Computed values

We ran r²SCAN on AlFeMn7Ta3 (space group P3m1) and found that its lattice constant a is 4.830 Å, its lattice constant c is 7.769 Å, its density is 10.69 g/cm³ and its mean distance to the nearest neighbour is 2.518 Å.
We ran DSH on AlCu2BS4 (space group C2) and found that its median energy of the optical transitions is 8.121 eV.
We ran GGA-PBEsol on CaBaGeS4 (space group P21/m) and found that its hole mass (harmonic mean over directions) is 0.630 m_e and its median energy of the optical transitions is 5.991 eV.
When Ta2NiAs (space group P21/m) (-1% biaxial strain in the (100) plane) is calculated with MACE-MPA-0 (machine-learned potential), the energy relative to the unstrained cell is 3.377 meV/atom and the mean in-plane stress, positive in tension is -3.528 GPa.